Simulation summary

## BeAs2 (C2/c), temperature: 300, mass of: Be, mass: 27.0
Boltzmann equation in PET-MAD, on a structure that the potential relaxed and DFT didn't, with Be's mass set to 27 results
relative coherence contribution to the lattice thermal conductivity at 300 K (BTE, machine-learned potential, mass of one element modified): 0.79 %
relative contribution of four-phonon processes to the scattering of heat-carrying modes at 300 K, from the Boltzmann transport equation with a machine-learned potential and one element's atomic mass modified: 6.4 %
phonon mean free path at 50% cumulative lattice thermal conductivity at 300 K (BTE, machine-learning potential, one element's mass changed): 205.6 nm
κ_lat(300 K) along the a axis from the BTE with MLIP force constants and mass substitution on one element: 30.82 W m⁻¹ K⁻¹
BTE-calculated LTC along the b axis at 300 K using a machine-learned force field with one element assigned a different mass: 30.44 W m⁻¹ K⁻¹
c-axis κ_L at 300 K (MLIP, phonon BTE, one element's mass modified): 24.91 W m⁻¹ K⁻¹

## Ca3VO4 (Pm-3m), temperature: 300, mass of: V, mass: 200.0
Boltzmann equation in PET-OMat, on a structure that the potential relaxed and DFT didn't, with V's mass set to 200 results
relative coherence contribution to the lattice thermal conductivity at 300 K (BTE, machine-learned potential, mass of one element modified): 5.80 %
relative contribution of four-phonon processes to the scattering of heat-carrying modes at 300 K, from the Boltzmann transport equation with a machine-learned potential and one element's atomic mass modified: 39.0 %
phonon mean free path at 50% cumulative lattice thermal conductivity at 300 K (BTE, machine-learning potential, one element's mass changed): 46.5 nm
κ_lat(300 K) along the a axis from the BTE with MLIP force constants and mass substitution on one element: 5.86 W m⁻¹ K⁻¹
BTE-calculated LTC along the b axis at 300 K using a machine-learned force field with one element assigned a different mass: 5.86 W m⁻¹ K⁻¹
c-axis κ_L at 300 K (MLIP, phonon BTE, one element's mass modified): 5.86 W m⁻¹ K⁻¹

## SnScLi (F-43m), temperature: 300, grain: 50, mass of: Li, mass: 14.0
Boltzmann equation in PET-MAD, on a structure that the potential relaxed and DFT didn't, with Li's mass set to 14 results
relative coherence contribution to the lattice thermal conductivity at 300 K (BTE, machine-learned potential, mass of one element modified): 1.32 %
relative contribution of four-phonon processes to the scattering of heat-carrying modes at 300 K, from the Boltzmann transport equation with a machine-learned potential and one element's atomic mass modified: 8.1 %
phonon mean free path at 50% cumulative lattice thermal conductivity at 300 K (BTE, machine-learning potential, one element's mass changed): 100.1 nm
κ_lat(300 K) along the a axis from the BTE with MLIP force constants and mass substitution on one element: 7.96 W m⁻¹ K⁻¹
BTE-calculated LTC along the b axis at 300 K using a machine-learned force field with one element assigned a different mass: 7.96 W m⁻¹ K⁻¹
c-axis κ_L at 300 K (MLIP, phonon BTE, one element's mass modified): 7.96 W m⁻¹ K⁻¹

## VMgF4 (Pnma), temperature: 300, mass of: Mg, mass: 50.9
Boltzmann equation in PET-OMat, on a structure that the potential relaxed and DFT didn't, with Mg's mass set to 50.9 results
relative coherence contribution to the lattice thermal conductivity at 300 K (BTE, machine-learned potential, mass of one element modified): 6.00 %
relative contribution of four-phonon processes to the scattering of heat-carrying modes at 300 K, from the Boltzmann transport equation with a machine-learned potential and one element's atomic mass modified: 7.0 %
phonon mean free path at 50% cumulative lattice thermal conductivity at 300 K (BTE, machine-learning potential, one element's mass changed): 18.6 nm
κ_lat(300 K) along the a axis from the BTE with MLIP force constants and mass substitution on one element: 5.18 W m⁻¹ K⁻¹
BTE-calculated LTC along the b axis at 300 K using a machine-learned force field with one element assigned a different mass: 4.53 W m⁻¹ K⁻¹
c-axis κ_L at 300 K (MLIP, phonon BTE, one element's mass modified): 13.56 W m⁻¹ K⁻¹

## Na3TeF (Pm-3m), temperature: 300, mass of: F, mass: 1.0
Boltzmann equation in PET-MAD, on a structure that the potential relaxed and DFT didn't, with F's mass set to 1 results
relative coherence contribution to the lattice thermal conductivity at 300 K (BTE, machine-learned potential, mass of one element modified): 4.00 %
relative contribution of four-phonon processes to the scattering of heat-carrying modes at 300 K, from the Boltzmann transport equation with a machine-learned potential and one element's atomic mass modified: 17.0 %
phonon mean free path at 50% cumulative lattice thermal conductivity at 300 K (BTE, machine-learning potential, one element's mass changed): 10.4 nm
κ_lat(300 K) along the a axis from the BTE with MLIP force constants and mass substitution on one element: 3.21 W m⁻¹ K⁻¹
BTE-calculated LTC along the b axis at 300 K using a machine-learned force field with one element assigned a different mass: 3.21 W m⁻¹ K⁻¹
c-axis κ_L at 300 K (MLIP, phonon BTE, one element's mass modified): 3.21 W m⁻¹ K⁻¹

## Al2NaGeAs (P3m1), temperature: 300, mass of: Na, mass: 6.9
Boltzmann equation in PET-MAD, on a structure that the potential relaxed and DFT didn't, with Na's mass set to 6.9 results
relative coherence contribution to the lattice thermal conductivity at 300 K (BTE, machine-learned potential, mass of one element modified): 1.71 %
relative contribution of four-phonon processes to the scattering of heat-carrying modes at 300 K, from the Boltzmann transport equation with a machine-learned potential and one element's atomic mass modified: 10.0 %
phonon mean free path at 50% cumulative lattice thermal conductivity at 300 K (BTE, machine-learning potential, one element's mass changed): 27.5 nm
κ_lat(300 K) along the a axis from the BTE with MLIP force constants and mass substitution on one element: 7.57 W m⁻¹ K⁻¹
BTE-calculated LTC along the b axis at 300 K using a machine-learned force field with one element assigned a different mass: 7.57 W m⁻¹ K⁻¹
c-axis κ_L at 300 K (MLIP, phonon BTE, one element's mass modified): 1.50 W m⁻¹ K⁻¹

## MgGa2O4 (Fd-3m), temperature: 300, mass of: Ga, mass: 52.0
Boltzmann equation in PET-OMat, on a structure that the potential relaxed and DFT didn't, with Ga's mass set to 52 results
relative coherence contribution to the lattice thermal conductivity at 300 K (BTE, machine-learned potential, mass of one element modified): 4.66 %
relative contribution of four-phonon processes to the scattering of heat-carrying modes at 300 K, from the Boltzmann transport equation with a machine-learned potential and one element's atomic mass modified: 2.7 %
phonon mean free path at 50% cumulative lattice thermal conductivity at 300 K (BTE, machine-learning potential, one element's mass changed): 72.6 nm
κ_lat(300 K) along the a axis from the BTE with MLIP force constants and mass substitution on one element: 18.67 W m⁻¹ K⁻¹
BTE-calculated LTC along the b axis at 300 K using a machine-learned force field with one element assigned a different mass: 18.67 W m⁻¹ K⁻¹
c-axis κ_L at 300 K (MLIP, phonon BTE, one element's mass modified): 18.67 W m⁻¹ K⁻¹

## ordered MgSe0.5S0.5 (P-4m2), temperature: 300, mass of: Mg, mass: 45.0
Boltzmann equation in PET-MAD, on a structure that the potential relaxed and DFT didn't, with Mg's mass set to 45 results
relative coherence contribution to the lattice thermal conductivity at 300 K (BTE, machine-learned potential, mass of one element modified): 0.36 %
relative contribution of four-phonon processes to the scattering of heat-carrying modes at 300 K, from the Boltzmann transport equation with a machine-learned potential and one element's atomic mass modified: 9.8 %
phonon mean free path at 50% cumulative lattice thermal conductivity at 300 K (BTE, machine-learning potential, one element's mass changed): 72.5 nm
κ_lat(300 K) along the a axis from the BTE with MLIP force constants and mass substitution on one element: 18.50 W m⁻¹ K⁻¹
BTE-calculated LTC along the b axis at 300 K using a machine-learned force field with one element assigned a different mass: 18.50 W m⁻¹ K⁻¹
c-axis κ_L at 300 K (MLIP, phonon BTE, one element's mass modified): 15.16 W m⁻¹ K⁻¹

## Ru2TiGe (Fm-3m), temperature: 300, mass of: Ti, mass: 91.2
Boltzmann equation in PET-MAD, on a structure that the potential relaxed and DFT didn't, with Ti's mass set to 91.2 results
relative coherence contribution to the lattice thermal conductivity at 300 K (BTE, machine-learned potential, mass of one element modified): 0.67 %
relative contribution of four-phonon processes to the scattering of heat-carrying modes at 300 K, from the Boltzmann transport equation with a machine-learned potential and one element's atomic mass modified: 15.8 %
phonon mean free path at 50% cumulative lattice thermal conductivity at 300 K (BTE, machine-learning potential, one element's mass changed): 34.5 nm
κ_lat(300 K) along the a axis from the BTE with MLIP force constants and mass substitution on one element: 33.67 W m⁻¹ K⁻¹
BTE-calculated LTC along the b axis at 300 K using a machine-learned force field with one element assigned a different mass: 33.67 W m⁻¹ K⁻¹
c-axis κ_L at 300 K (MLIP, phonon BTE, one element's mass modified): 33.67 W m⁻¹ K⁻¹

## In2CuPS2 (I-4m2), temperature: 300, mass of: S, mass: 79.0
Boltzmann equation in PET-MAD, on a structure that the potential relaxed and DFT didn't, with S's mass set to 79 results
relative coherence contribution to the lattice thermal conductivity at 300 K (BTE, machine-learned potential, mass of one element modified): 1.45 %
relative contribution of four-phonon processes to the scattering of heat-carrying modes at 300 K, from the Boltzmann transport equation with a machine-learned potential and one element's atomic mass modified: 18.3 %
phonon mean free path at 50% cumulative lattice thermal conductivity at 300 K (BTE, machine-learning potential, one element's mass changed): 158.2 nm
κ_lat(300 K) along the a axis from the BTE with MLIP force constants and mass substitution on one element: 7.20 W m⁻¹ K⁻¹
BTE-calculated LTC along the b axis at 300 K using a machine-learned force field with one element assigned a different mass: 7.20 W m⁻¹ K⁻¹
c-axis κ_L at 300 K (MLIP, phonon BTE, one element's mass modified): 5.58 W m⁻¹ K⁻¹

## ordered PtSe0.5S0.5 (P-4m2), temperature: 300, mass of: Se, mass: 32.0
Boltzmann equation in PET-MAD, on a structure that the potential relaxed and DFT didn't, with Se's mass set to 32 results
relative coherence contribution to the lattice thermal conductivity at 300 K (BTE, machine-learned potential, mass of one element modified): 0.08 %
relative contribution of four-phonon processes to the scattering of heat-carrying modes at 300 K, from the Boltzmann transport equation with a machine-learned potential and one element's atomic mass modified: 8.7 %
phonon mean free path at 50% cumulative lattice thermal conductivity at 300 K (BTE, machine-learning potential, one element's mass changed): 158.2 nm
κ_lat(300 K) along the a axis from the BTE with MLIP force constants and mass substitution on one element: 56.55 W m⁻¹ K⁻¹
BTE-calculated LTC along the b axis at 300 K using a machine-learned force field with one element assigned a different mass: 56.55 W m⁻¹ K⁻¹
c-axis κ_L at 300 K (MLIP, phonon BTE, one element's mass modified): 50.12 W m⁻¹ K⁻¹

## Sc3LaO6 (Ia-3), temperature: 300, mass of: La, mass: 45.0
Boltzmann equation in PET-MAD, on a structure that the potential relaxed and DFT didn't, with La's mass set to 45 results
relative coherence contribution to the lattice thermal conductivity at 300 K (BTE, machine-learned potential, mass of one element modified): 52.16 %
relative contribution of four-phonon processes to the scattering of heat-carrying modes at 300 K, from the Boltzmann transport equation with a machine-learned potential and one element's atomic mass modified: 6.3 %
phonon mean free path at 50% cumulative lattice thermal conductivity at 300 K (BTE, machine-learning potential, one element's mass changed): 6.1 nm
κ_lat(300 K) along the a axis from the BTE with MLIP force constants and mass substitution on one element: 2.03 W m⁻¹ K⁻¹
BTE-calculated LTC along the b axis at 300 K using a machine-learned force field with one element assigned a different mass: 2.03 W m⁻¹ K⁻¹
c-axis κ_L at 300 K (MLIP, phonon BTE, one element's mass modified): 2.03 W m⁻¹ K⁻¹

## NbMg2O2F3 (Pmn2_1), temperature: 300, mass of: Nb, mass: 24.3
Boltzmann equation in PET-MAD, on a structure that the potential relaxed and DFT didn't, with Nb's mass set to 24.3 results
relative coherence contribution to the lattice thermal conductivity at 300 K (BTE, machine-learned potential, mass of one element modified): 3.97 %
relative contribution of four-phonon processes to the scattering of heat-carrying modes at 300 K, from the Boltzmann transport equation with a machine-learned potential and one element's atomic mass modified: 5.5 %
phonon mean free path at 50% cumulative lattice thermal conductivity at 300 K (BTE, machine-learning potential, one element's mass changed): 18.0 nm
κ_lat(300 K) along the a axis from the BTE with MLIP force constants and mass substitution on one element: 18.82 W m⁻¹ K⁻¹
BTE-calculated LTC along the b axis at 300 K using a machine-learned force field with one element assigned a different mass: 5.01 W m⁻¹ K⁻¹
c-axis κ_L at 300 K (MLIP, phonon BTE, one element's mass modified): 11.34 W m⁻¹ K⁻¹